DFT results

We ran r2SCAN+rVV10 on an I4/mmm MoSi2(101)/P42/mnm GeO2(110) junction, coincidence cell 3 (remark: this method failed a lab check: work of separation) and found that its work per unit area to separate the interface into two free surfaces is 1.11 J m-2.
When a Fm-3m Ca(111)/P6/mmm SrAg5(0001) junction is calculated with r2SCAN+rVV10, the work per unit area to separate the interface into two free surfaces is 1.76 J m-2, the shortest nearest-neighbor distance across the interface is 2.85 Å and the Φ(Ca) − Φ(SrAg5) is -0.934 eV.
We ran r2SCAN+rVV10 on a Fm-3m Pt(111)/Pm-3m ZrRh3(111) junction and found that its work per unit area to separate the interface into two free surfaces is 5.04 J m-2, its shortest nearest-neighbor distance across the interface is 2.73 Å and its Φ(Pt) − Φ(ZrRh3) is 1.34 eV.
When a Pm-3m KTaO3(110)/Pnma LaRhO3(001) junction is calculated with r2SCAN+rVV10, the work per unit area to separate the interface into two free surfaces is 3.00 J m-2, the shortest nearest-neighbor distance across the interface is 2.01 Å and the interfacial dipole shift is 0.503 eV.
When a Fm-3m TiC(100)/Fm-3m CdO(100) junction is calculated with r2SCAN+rVV10 (remark: this method failed a lab check: work of separation), the work per unit area to separate the interface into two free surfaces is 1.01 J m-2.
We ran r2SCAN+rVV10 on a Fm-3m MgS(100)/P63/mmc MnTe(10-12) junction and found that its work per unit area to separate the interface into two free surfaces is 0.384 J m-2, its shortest nearest-neighbor distance across the interface is 2.67 Å and its interfacial dipole shift is -0.853 eV.
When P42/mnm IrO2(110) on Pm-3m PrHg(100), fit 4 is calculated with r2SCAN+rVV10, the work per unit area to separate the interface into two free surfaces is 5.01 J m-2, the shortest nearest-neighbor distance across the interface is 2.16 Å and the Φ(IrO2) − Φ(PrHg) is 2.89 eV.
When a P-3m1 Ta2C(0001)/F-43m BP(111)A junction, coincidence cell 3 is calculated with r2SCAN+rVV10 (remark: this method failed a lab check: work of separation), the work per unit area to separate the interface into two free surfaces is 4.79 J m-2.